| formula | system | method | remark | segregation energy relative to a substitutional site in bulk Cu (negative = favorable segregation) [eV] |
|---|---|---|---|---|
| Si-doped Σ17(410)[001] symmetric tilt grain boundary in fcc Cu | Cu-site substitution, d = 2.2 Å from the GB plane, GB area per solute 0.79 nm² | r2SCAN | this method missed its lab check | -0.06 |